First-principles data

Task: estimate the TM result for trigonal AlBP₂ (P3m1) (at p = 6 GPa).
Answer: computed Eg (direct) 1.530 eV

Task: estimate the RS-DDH result for Cd2GeTe4 (I-4).
Answer: computed Eg (direct) 1.209 eV